Calculated properties

[rev-vdW-DF2] a 3-atom Ni cluster on bare α-Al2O3(0001), unreacted with the surface (remark: the same calculation in r2SCAN+rVV10 missed its lab check; the heaped form may be barely stable, or a saddle; the flat form isn't level): energy of the heaped or upright form less the flat-lying form = 0.52 eV
[r²SCAN+rVV10] adsorbed W cluster of size n = 5 on Ti(0001), unreacted on the surface (remark: this method missed its lab check; the slab's magnetism may be an artefact): energy of the heaped or upright form less the flat-lying form = 0.80 eV
[RPBE] 4-atom Mo cluster on TiN(111), with a full layer of O in the places of the next N, and H on one O in three, unreacted on the surface (remark: the same calculation in r2SCAN+rVV10 missed its lab check; rests on an intact structure that is metastable against reacting with the surface; an idealized termination): energy of the heaped or upright form less the flat-lying form = -0.44 eV
[rev-vdW-DF2] Sn_5 on bare Si(100)-p(2×2) featuring buckled surface dimers, no passivation, unreacted on the surface (remark: the same calculation in r2SCAN+rVV10 missed its lab check; the flat form isn't level): energy of the heaped or upright form less the flat-lying form = 1.34 eV
[rev-vdW-DF2] adsorbed copper cluster of 4 atoms on clean monoclinic ZrO2(-111), unreacted on the surface (remark: the same calculation in r2SCAN+rVV10 missed its lab check): energy of the heaped or upright form less the flat-lying form = 0.30 eV
[HSE06+D3(BJ)//r²SCAN+rVV10] Ag_4 cluster on the clean AlN(10-10) surface, unreacted on the surface (remark: the same calculation in r2SCAN+rVV10 missed its lab check): energy of the heaped or upright form less the flat-lying form = 0.60 eV
[PBEsol] a 6-atom Ti cluster on Mo(110), unreacted with the surface (remark: the same calculation in r2SCAN+rVV10 missed its lab check): energy of the heaped or upright form less the flat-lying form = 1.88 eV
[r²SCAN+rVV10] a 2-atom Au cluster on Al(111), unreacted with the surface (remark: this method missed its lab check): energy of the heaped or upright form less the flat-lying form = 1.64 eV
[rev-vdW-DF2] a 3-atom Pd cluster on monolayer MoS2, unreacted with the surface (remark: the same calculation in r2SCAN+rVV10 missed its lab check): energy of the heaped or upright form less the flat-lying form = 1.30 eV
[r²SCAN+rVV10] Ir_4 cluster on monolayer WS2, unreacted on the surface (remark: this method missed its lab check): energy of the heaped or upright form less the flat-lying form = -0.53 eV
[PBEsol] adsorbed Cu cluster of size n = 4 on Ru(0001), unreacted on the surface (remark: the same calculation in r2SCAN+rVV10 missed its lab check): energy of the heaped or upright form less the flat-lying form = 1.06 eV
[PBEsol] Rh_4 cluster on α-cristobalite SiO2(101) with 4.9 single silanols per nm², unreacted on the surface (remark: the same calculation in r2SCAN+rVV10 missed its lab check; may include a change of the surface itself; rests on an intact structure that is metastable against reacting with the surface): energy of the heaped or upright form less the flat-lying form = -0.61 eV
[r²SCAN+rVV10] Al2 on θ-TaN(0001) terminated by a full NH layer in place of the next N, unreacted on the surface (remark: this method missed its lab check; the program warned about an electronic state; the slab's magnetism may be an artefact; an idealized termination): energy of the heaped or upright form less the flat-lying form = 1.51 eV
[r²SCAN+rVV10] a 5-atom Cu cluster on bare β-Mo2N(001), unreacted with the surface (remark: this method missed its lab check; the slab's magnetism may be an artefact): energy of the heaped or upright form less the flat-lying form = 1.09 eV
[HSE06+D3(BJ)//r²SCAN+rVV10] In_4 cluster on the clean GaN(10-10) surface, unreacted on the surface (remark: the same calculation in r2SCAN+rVV10 missed its lab check): energy of the heaped or upright form less the flat-lying form = 1.18 eV
[HSE06+D3(BJ)//r²SCAN+rVV10] Pt_4 cluster on monolayer WSe2, unreacted on the surface (remark: the same calculation in r2SCAN+rVV10 missed its lab check): energy of the heaped or upright form less the flat-lying form = -1.53 eV